Simulation summary

BaSbAsO<sub>6</sub>(11-20) surface in No. 149, 7.7 Å film; r²SCAN; mean nearest-neighbor separation 1.903 angstrom; film thickness (nucleus to nucleus) 7.317 angstrom; shortest interatomic distance 1.649 angstrom
Ga<sub>4</sub>In<sub>3</sub>PAs<sub>6</sub> in No. 1, neutral Ga-site vacancy (site 4 of 4), 28-atom cell; r²SCAN; mean outward NN displacement Δr around the defect -0.180 angstrom; maximum host-atom displacement Δr<sub>max</sub> 0.399 angstrom
Bi<sub>2</sub>CoHf<sub>4</sub> in No. 15; r2SCAN+rVV10; DOS within ~0.4 eV of E<sub>F</sub> 0.682 states/eV per atom
AgKCO<sub>3</sub> in No. 54, neutral C-site vacancy, 24-atom cell; WC; calculated energy of the lowest unoccupied state relative to the highest occupied state 0.000 eV
GaZn<sub>2</sub>AgSe<sub>4</sub> in No. 42; optPBE-vdW; reciprocal of the direction-averaged inverse hole effective mass 0.180 m_0
VSe<sub>2</sub> in No. 194, 2D sheet, 4 layers; rVV10; cleavage energy E<sub>cl</sub> 0.48 J/m²
Al<sub>2</sub>Ag<sub>2</sub>SSe<sub>3</sub> in No. 5; rVV10; average electron effective mass 0.14 m_0
GaTi<sub>3</sub>N(101) surface in No. 127, 13.5 Å film; optPBE-vdW; DOS within ~0.2 eV of E<sub>F</sub> 0.922 states/eV per atom
La8N2P4BiSb in Amm2; HSE06 (remark: doubtful: it includes the strain energy of another functional's geometry); formation energy from the elements -1.57 eV atom⁻¹
Ta2AlC MAX phase in P63/mmc, Cd substituting for Ta, 1 in 16; HISS; DOS within ~0.4 eV of E<sub>F</sub> 0.230 states/eV per atom
PdBiAs in P213, (001) surface, 12.7 Å film; r²SCAN; surface energy γ 0.59 J/m²
SnGe9 in I-4m2; r²SCAN; unit-cell edge length a 4.075 angstrom; lattice constant c 28.91 angstrom
Ni<sub>3</sub>Pt<sub>2</sub>Co<sub>2</sub>(100) surface in No. 12, 8.0 Å film; PBEsol; surface energy γ 2.74 J/m²
Al<sub>2</sub>GaCa<sub>2</sub> in No. 12, substitutional Li impurity at the Ga site, 1 in 6; rMS-RPBEl; DOS within ~0.4 eV of E<sub>F</sub> 0.490 states/eV per atom
Ta2W3 in P4/mmm; r²SCAN; formation energy from the elements -0.10 eV atom⁻¹
Pt<sub>3</sub>V<sub>2</sub>S<sub>3</sub>Se<sub>7</sub> in No. 8, 2D sheet, 1 layer; rVV10 (remark: doubtful: the gap is so narrow that the bands may be crossed or inverted); calculated band gap 0.09 eV